With r2SCAN ΔSCF on r2SCAN+rVV10 geometries, we obtain for an N atom (bonded to H, C and N; donating an H bond to O) of intact adsorbed 1,2,4-triazole on hydroxyl-covered monoclinic ZrO2(-111) with a bridging OH density of 4.5 × 10¹⁴ cm⁻² (adsorbate coverage of 0.75 per nm²) (remark: its lab check passed, but had no case like this) a core-level N 1s binding energy (from the vacuum level of the adsorbate-free surface, calibrated to one measured line) of 406.22 eV.

With RPBE ΔSCF on r2SCAN+rVV10 geometries, we obtain for an N atom (in C2H6N; bonded to 2 C, and to 2 Cu of the surface) of reacted Sn(NMe2)4 (split into C6H18N3Sn (on Cu) and C2H6N (on Cu)) on bare Cu(111) (coverage 0.67 per nm²) (remark: its lab check passed, but had no case like this; other products may be lower) a core-level N 1s binding energy (from the Fermi level, calibrated to one measured line) of 397.70 eV.

Calculations on an N atom (in a molecule with no bond to the surface; bonded to N and C; accepting an H bond from O) of intact adsorbed benzotriazole on OH/H-terminated Si(100)-(2×1) (one of each per dimer, all OH on the same side of the dimer row) (adsorbate coverage of 0.85 per nm²) with HSE06 ΔSCF on r2SCAN+rVV10 geometries (remark: its lab check passed, but had no case like this; the surface is metastable, as it has a lower form; less sure, as electrons probably drifted into a level that the hole pulls down) yield a core-level N 1s binding energy (from the vacuum level of the adsorbate-free surface, calibrated to one measured line) of 405.02 eV.

With HSE06 ΔSCF, we obtain for an added N atom (bonded to 1 H at 1.03 Å and 3 O at 1.34 to 1.39 Å; 0.9 Å into the amorphous In3GaZn2O8 from the interface) at an O vacancy with added NH (charge +6; 0.6 Å into the amorphous In3GaZn2O8 from the interface) in a stack of amorphous Al2O3 film on amorphous In3GaZn2O8 (remark: atoms' shifts narrowly missed their lab check; one small model of the interface; includes a wider rearrangement of the stack; an unsure alignment; atoms move off their sites; the passivant doesn't stay bonded at the defect) a core-level N 1s binding energy (from the valence band maximum of amorphous In3GaZn2O8, calibrated to one measured line) of 405.63 eV.

Calculations on an N atom (bonded to C and Ta; accepting an H bond from O) of intact adsorbed Ta(NtBu)(NMe2)3 on hydroxylated α-Al2O3(0001), with 15.3 bridging OH per nm² (coverage 0.73 per nm²) with HSE06 ΔSCF on r2SCAN+rVV10 geometries (remark: its lab check passed, but had no case like this) yield a core-level N 1s binding energy (from the vacuum level of the adsorbate-free surface, calibrated to one measured line) of 400.82 eV.

With PBEsol ΔSCF on r2SCAN+rVV10 geometries, we obtain for an N atom (bonded to 2 C and Si, and to Zn of the surface) of intact adsorbed SiMe3(NMe2) on fluorinated wurtzite ZnO(10-10) with 11.9 F per nm² (adsorbate coverage of 0.75 per nm²) (remark: its lab check passed, but had no case like this; the surface is metastable, as it has a lower form; a bond of the surface opens) a core-level N 1s binding energy (from the vacuum level of the adsorbate-free surface, calibrated to one measured line) of 406.12 eV.

Calculations on an N atom (bonded to 2 H and C, and to In of the surface; donating an H bond to O) of intact adsorbed aniline on pristine bixbyite-type In2O3(111) (adsorbate coverage of 0.56 per nm²) with r2SCAN ΔSCF on r2SCAN+rVV10 geometries yield a core-level N 1s binding energy (from the vacuum level of the adsorbate-free surface, calibrated to one measured line) of 405.43 eV.

Calculations on an N atom (in NH2; bonded to 2 H, and to Ge of the surface) of the adsorbed product of the step NH3 → NH2* + H* (NH3 dissociates at a bond to H) on clean Ge(100)-p(2×2) surface with asymmetric dimers (adsorbate coverage of 0.78 per nm²) with PBEsol ΔSCF on r2SCAN+rVV10 geometries (remark: the product may have lower forms) yield a core-level N 1s binding energy (from the vacuum level of the adsorbate-free surface, calibrated to one measured line) of 402.57 eV.